Computed values

When the 197Au Mössbauer parameters of Ba₂IrAu [No. 11] is calculated with DFT-r2SCAN, the Au quadrupole splitting is 1.69 mm/s, the V_zz at the Au nucleus is 15.7 ×10²¹ V/m² and the η_Q(Au) is 0.34.
When Zr₄CoZn₃ [No. 123] is calculated with r2SCAN+SOC, the MAE/V is 0.087 MJ/m³ and the magnetic anisotropy ΔE is 0.078 meV per magnetic atom.
We ran r2SCAN+rVV10 on Ca₅Si₂Bi₂ [No. 64] and found that its distance between nearest silicon atoms is 2.37 Å, its shortest Ca–Si distance is 3.14 Å and its shortest Ca–Bi distance is 3.19 Å.
When interstitial O in Ba3Zr2O7 [I4/mmm] (in the growth that favours it most) is calculated with r2SCAN with HSE06 band edges, the E_form (E_F at midgap) is 1.29 eV.
When holes in ErIr3B2 [P6/mmm] is calculated with DFT-HSE06, the thermoelectric power at 600 K and a carrier density of 1e+18 cm⁻³ is -9 uV/K, the thermoelectric power at 600 K and a carrier density of 1e+19 cm⁻³ is -9 uV/K, the thermoelectric power at 600 K and a carrier density of 1e+20 cm⁻³ is -9 uV/K and the thermoelectric power at 600 K and a carrier density of 1e+21 cm⁻³ is -9 uV/K.
When Sr₂CeHgS₅ [No. 36] is calculated with r2SCAN+rVV10, the V_zz at the Hg nucleus is 43.1 ×10²¹ V/m², the η_Q(Hg) is 0.49, the magnitude of e²qQ/h at the Hg site is 403 MHz and the position of the highest-frequency peak in the mercury NQR spectrum is 209 MHz.
When Cu₂CoF₆ [No. 9] (T = 300 K) is calculated with r2SCAN+U, the phonon frequency below which 50% of the heat is carried for a grain size of 100 nm is 58 cm⁻¹ and the phonon frequency below which 90% of the heat is carried for a grain size of 100 nm is 312 cm⁻¹.
We ran DFT-r2SCAN on the 197Au Mössbauer parameters of Sr₅Au₂O₈ [No. 139] and found that its Au quadrupole splitting is 1.93 mm/s, its V_zz at the Au nucleus is 18.2 ×10²¹ V/m² and its η_Q(Au) is 0.00.
When Ge_Ga–V_O in monoclinic gallium sesquioxide is calculated with DFT-HSE06 (remark: shallow levels aren't counted), the lowest stable q is -1 e.
We ran DFT-r2SCAN on the 197Au Mössbauer parameters of Ag₃Au₃Al₂ [No. 189] and found that its Au quadrupole splitting is -1.24 mm/s, its V_zz at the Au nucleus is -10.8 ×10²¹ V/m² and its η_Q(Au) is 0.72.
We ran r2SCAN with HSE06 band edges on Mg on In's site in CuInW2O8 [C2/c] (in the growth that favours it most) and found that its E_form (E_F at midgap) is -0.26 eV.
We ran r2SCAN shifted to the HSE06 gap on Na₂CrF₈ [No. 12] and found that its computed E_onset − E_g is 0.08 eV, its absorption threshold for vertical transitions at α = 10 μm⁻¹ is 3.08 eV, its absorption coefficient at 589 nm from direct transitions is 0.00 per μm and its theoretical maximum power conversion efficiency of a 0.5 μm thick solar cell from direct absorption is 10.5 %.
When BaLa₂Ru [No. 160] is calculated with DFT-r2SCAN, the average net Bader charge per Ba atom is 0.19 e, the average net Bader charge per La atom is 0.86 e and the average net Bader charge per Ru atom is -1.91 e.
We ran DFT-r2SCAN on the 197Au Mössbauer spectrum of Ag3AuF12 [P-1] and found that its Au quadrupole splitting is -0.69 mm/s, its V_zz at the Au nucleus is -6.23 ×10²¹ V/m² and its η_Q(Au) is 0.55.
When skutterudite iridium triantimonide (T = 600 K) is calculated with DFT-r2SCAN, the third-order force as a percentage of the second-order force for classical thermal displacements is 18, the percentage contribution of four-phonon processes to the scattering of heat-carrying phonons is 6 and the Wigner coherence term as a percentage of total κ_L is 1.
We ran DFT-r2SCAN on Li₃VO₄·6H₂O [No. 146] (T = 300 K) and found that its anharmonic phonon linewidth as a percentage of phonon frequency (weighted by heat capacity) is 3.0.